DFT results

Task: estimate the HSE06 result for In-site Ru (Ru_In) in zinc-blende InP [No. 216] (lowest-energy structure taken separately for each charge) (remark: the spin is unsure).
Answer: lowest principal value of the elastic dipole (positive if it expands the crystal) (charge -1, Fermi level at the valence band top) -10.8 eV, middle principal value of the elastic dipole (positive if it expands the crystal) (charge -1, Fermi level at the valence band top) -4.8 eV and highest principal value of the elastic dipole (positive if it expands the crystal) (charge -1, Fermi level at the valence band top) -4.8 eV

Task: estimate the PBEsol ΔSCF on r²SCAN+rVV10 geometries result for a surface O atom (bonded to H and Zn, and to C of the adsorbate; donating an H bond to O; 0.6 Å above the adsorbate-free surface's top heavy atom) beside intact adsorbed HCOOH on hydroxyl-terminated wurtzite ZnO(0001) with bridging OH at a surface density of 5.6 nm⁻² (adsorption density 0.92 nm⁻²) (remark: the slab has an unscreened polarization field; the slab's own field lowers the top's lines by roughly 0.2 eV against the substrate's; at best metastable, as a reacted form is lower; a bond of the surface opens).
Answer: core-level O 1s binding energy (from the vacuum level of the adsorbate-free surface, calibrated to one measured line) 535.82 eV and core-level O 1s binding-energy shift (relative to the substrate's own line) 2.30 eV

Task: estimate the HSE06 on r²SCAN geometries result for a Ga atom (neighbours O at 1.81, 1.82 and 1.88 Å; H at 1.60 Å; nearest metal Ga at 3.14 Å; 1.6 Å from the defect) at interstitial H (charge -1; as H on metal; nearest metals Ga at 1.6 Å, Zn at 1.7 Å, Zn at 2.7 Å, Ga at 2.7 Å and Ga at 3.2 Å) in amorphous Ga-Zn oxide (Ga:Zn = 1:1) (remark: such values missed their lab check; a learned potential made the glass; usually not the lowest form at this charge; includes a lasting rearrangement of the glass; the sign means little, as η is near 1).
Answer: quadrupole coupling C_Q of ⁷¹Ga 13.6 MHz and field-gradient asymmetry η 0.99

Task: estimate the harmonic transition-state theory on RPBE//rev-vdW-DF2 result for the reaction Ir(EtCp)(chd)* → Ir(cyclo[C(CHCH3)CHCHCHCH])(chd)* + H* on Ir(211) precovered with 1.6 (EtCp) per nm² (1.82 nm² cell, chd: 1,3-cyclohexadiene) (remark: an adsorbate's ring lies on the surface, and has nearly left its metal; may be too fast, as any rise to the separated fragments isn't counted; the reactant is unbound in this method, so this means little).
Answer: log10 of the forward rate constant in s⁻¹ (200 °C) 1.1, log10 of the forward rate constant in s⁻¹ (300 °C) 3.1 and log10 of the forward rate constant in s⁻¹ (400 °C) 4.5

Task: estimate the HSE06 result for Zr-site Rh (Rh_Zr) in monoclinic ZrO2 [No. 14] (charge -2, spin 1/2, about C1 symmetry, nucleus: O with 3 Zr at 2.08 to 2.15 Å, 2.85 Å from the atom with the most spin) (remark: this charge is never the stable one).
Answer: principal ¹⁷O hyperfine value (smallest in size) -2.20 MHz, principal ¹⁷O hyperfine value (middle in size) -2.30 MHz, principal ¹⁷O hyperfine value (largest in size) -5.22 MHz and core-polarization part of the isotropic ¹⁷O hyperfine coupling 0.42 MHz

Task: estimate the rev-vdW-DF2 result for an interstitial F atom beneath the Mo3Si(110) surface with Si termination (least tightly bound of 7 adsorbed F per cell (10.3 per nm²), incorporated at its most favorable site 2.15 to 4.3 Å into the slab, with the others kept on the surface).
Answer: largest displacement of a host atom (in the cell, from all its F atoms together) 0.52 Å and strain energy of the host lattice (in the cell, from all its F atoms together) 3.58 eV

Task: estimate the HSE06 result for Si on As's site next to interstitial H in cubic BAs [F-43m] (in its lowest form at each charge) (remark: the pair may not be bound; it may have changed its form; a charge isn't stable at this strain; not checked against measurements).
Answer: transition level above the valence band top at +2% biaxial strain in the (001) plane in the most favourable orientation (0/-2) 1.618 eV

Task: estimate the RPBE result for O diffusion along the coincidence interface of Cu(111) with N-terminated wurtzite AlN(000-1) (matched at 13:9 surface cells, rotated by 13.9°, AlN strained by -2.2% and -2.2%) (remark: the same calculation in r2SCAN missed its lab check; an idealized interface; some host atoms leave their sites in the lowest form; the cell's two interfaces act on each other across the thin layer).
Answer: segregation energy from its most stable site in bulk Cu (negative if bound) -0.95 eV

Q: What does TASK on r²SCAN geometries give for Be-doped 4H-SiC (P6₃mc, 1.56% of C sites substituted, 7.6×10²⁰ cm⁻³) (ordered array of neutral impurities on quasi-cubic (k) sites, 4 nearest-neighbor Si, pure host's r2SCAN lattice, local symmetry 3m, spin-orbit coupling neglected) (remark: not checked against measurements; another form is close in energy, and other methods may prefer it; one dopant per cell can't show mixed charge states)?
A: The number of free carriers per dopant in the host's bands is 0.00.

Task: estimate the r²SCAN+rVV10 result for Ge,Ti-codoped polar orthorhombic ZrO2 (Pca2₁) with 3.12% Ge and 3.12% Ti on the cation sites (fully relaxed, single Zr30GeTiO64 SQS).
Answer: mean bond length of Ti 1.989 Å

Q: What does r2SCAN give for an O atom (bonded to 2 In and 2 Ga; 2.62 Å from the defect) at interstitial H (charge -1; as H on metal; nearest metals Zn at 1.6 Å, In at 1.9 Å, Ga at 2.8 Å, In at 2.9 Å and Ga at 3.0 Å) in amorphous indium gallium zinc oxide with an atomic ratio of In:Ga:Zn = 4:1:1 (remark: not checked against measurements; a learned potential made the glass; usually not the lowest form at this charge; includes a lasting rearrangement of the glass; without the cell's charged background, about 0.2 eV higher per unit of positive charge; with the core hole its sign may differ)?
A: The initial-state O 1s binding-energy shift (relative to its element's mean in the defect-free film) is 0.14 eV and the initial-state O 1s binding-energy shift (relative to the same atom without the defect) is -0.15 eV.

Task: estimate the DD-r²SCAN result for the Mn–F complex (Mn_Ga–F_i) in wurtzite GaN [No. 186] (lowest-energy structure taken separately for each charge) (remark: not checked against measurements).
Answer: lowest principal value of the elastic dipole (positive if it expands the crystal) (charge +1, Fermi level at the valence band top) 5.9 eV, middle principal value of the elastic dipole (positive if it expands the crystal) (charge +1, Fermi level at the valence band top) 9.0 eV and highest principal value of the elastic dipole (positive if it expands the crystal) (charge +1, Fermi level at the valence band top) 10.7 eV